DFT results

formula, symmetry, case, theory, remark, result, measured
amorphous HfO2 with 6.7 OH per nm², -, "reaction O-H* + Ru(EtCp)2 → O-Ru(EtCp)* + EtCpH (Ru(EtCp)2 = bis(ethylcyclopentadienyl)ruthenium) at a full inhibitor layer of butylphosphonic acid (bound by BuPO3H2 + OH* → PC4H10O3* + H2O; 3.3 per nm²), less one molecule per cell,, 1.19 nm² cell, gas at 10 Pa", transition-state theory on ωB97M-V//r2SCAN+rVV10, not checked against measurements; an unconfirmed saddle; one patch of a glass that a learned potential made; with estimated vibrations, Arrhenius activation energy of the reaction from the adsorbed state (250 °C) 2.34 eV; log10 of the rate constant of the reaction from the adsorbed state in s⁻¹ (250 °C) -10.3; log10 of the reverse rate constant in s⁻¹ (250 °C) 11.5; log10 of the reaction probability per collision (250 °C) -15.1, -
"zinc- and zirconium-codoped wurtzite GaN, with 4.17% and 4.17% of cation sites occupied, respectively", -, "stress-free, one quasi-random Ga44Zn2Zr2N48 cell, uniform polarization reversal through the layered hexagonal structure", PBEsol, the same calculation in r2SCAN+rVV10 missed its lab check; real films switch at far lower fields, intrinsic coercive field from the path's steepest slope (forward) 34.3 MV/cm; intrinsic coercive field from the path's steepest slope (backward) 33.6 MV/cm, -
the gas-phase dissociative ionization e⁻ + H2SO4 → SO2(OH)⁺ + OH + 2 e⁻, -, parent molecule: sulfuric acid, PBE0-D3(BJ)//ωB97X-D3(BJ), not checked against measurements, thermochemical threshold energy at 0 K 13.38 eV, -
gaseous WO2(OEt)2⁻, -, "doublet, anion of: diethoxodioxotungsten", ωB97X-D3(BJ), -, Hirshfeld charge on the W atom 0.62 e; Hirshfeld charge on each lone O on the central W -0.48 e; least positive Hirshfeld charge on one ethoxo ligand -0.35 e; most positive Hirshfeld charge on one ethoxo ligand -0.30 e; Hirshfeld spin population on the W atom 0.81; Hirshfeld spin population on each lone O on the central W 0.01, -
titanium silicide (Ti₅Si₃), "P6₃/mcm, hexagonal", -, optB88-vdW//rev-vdW-DF2, -, energy of formation -0.71 eV/atom, formation enthalpy -138.4 kcal/mol (298 K)
Mo(C₆H₆)₂* → Mo(C₆H₆)* + C₆H₆* on Mo(110) precovered with 11.4 H atoms/nm², -, 1.75 nm² cell, rev-vdW-DF2, this method missed its lab check on clean surfaces' barriers; the clean surface's value is doubtful; DFT didn't follow the whole path; it binds differently on the clean surface, "energy of the transition state less that on the clean surface, both relative to the gas 1.41 eV", -
a-In–Ga–Zn–O with cation ratio In:Ga:Zn = 4:2:3, -, "In atom (bonded to 6 O; to 5 O without the defect; 2.57 Å from the defect) at interstitial H (charge +1; as a hydroxyl; nearest metals Zn at 2.3 Å, In at 2.6 Å, In at 2.6 Å, Zn at 2.6 Å and In at 3.0 Å)", r2SCAN, "such values missed their lab check, which had only other elements; a learned potential made the glass; the structure isn't a minimum in HSE06; includes a lasting rearrangement of the glass", quadrupole coupling C_Q of ¹¹⁵In 316 MHz; field-gradient asymmetry η 0.68, -
H_i near the Al₂O₃/GaN(0001) interface, -, "3.5 Å into the GaN from interface 2, the N face, (000-1), of GaN against Al2O3, bonded to 1 N at charge +1, bonded to 3 Ga at charge -1", HSE06, "one site in one model; the H stays a proton, with its electrons on the stack's own atoms; this method missed its lab check", isotropic Ga-69 hyperfine coupling of the atom with the most spin (charge state 0) 1991.8 MHz, -